DFT results

We ran HSE06 on a neutral N-on-C antisite in Nb3CN2 (R32) (48-atom cell) and found that its DOS near EF (about ±0.4 eV) is 0.284 states/eV per atom.
We ran r²SCAN on the K₂HgCl₄ (0 1 0) surface (#12) (t_film = 10.4 Å) and found that its ionisation energy is 7.34 eV.